According to PBEsol, TaNbMo2P4 (space group Amm2) has a density of states within about 0.2 eV of the Fermi level of 0.459 states/eV per atom.
According to MS2, MnAs (space group P63/mmc) (starting from the P63/mmc structure) has a density of states within about 0.2 eV of the Fermi level of 0.548 states/eV per atom, a mean Fermi velocity of 4.291 10⁵ m/s, a spin polarisation near the Fermi level of -38.37 % and a largest spin moment on one atom of 2.840 μB. Experiment gives it an ordered moment of 3.5 μB (NiAs type, powder, for Mn, 130 K, magnetic form factor extrapolated to zero scattering vector, neutron diffraction).
According to r²SCAN, GaB2N2P (space group Imm2) has a density of states within about 0.2 eV of the Fermi level of 0.109 states/eV per atom.
At the PBEsol level, CsAgF3 perovskite (+3% isotropic strain within the (001) plane) shows a density of states within about 0.2 eV of the Fermi level of 0.207 states/eV per atom.
According to LAK, HfN (space group P63/mmc) (under 15 GPa pressure) has a density of states within about 0.2 eV of the Fermi level of 0.236 states/eV per atom.
According to LDA, K2PbIF6 (space group Fm-3m) has a density of states within about 0.2 eV of the Fermi level of 0.844 states/eV per atom.
According to AM05, TaAg (space group P4/nmm) has a density of states within about 0.2 eV of the Fermi level of 0.837 states/eV per atom and a mean Fermi velocity of 3.992 10⁵ m/s.
According to PBEsol, Mn2RhCo (space group Fm-3m) has a density of states within about 0.2 eV of the Fermi level of 0.709 states/eV per atom, a mean Fermi velocity of 3.304 10⁵ m/s, a spin polarisation near the Fermi level of 78.32 % and a largest spin moment on one atom of 3.060 μB.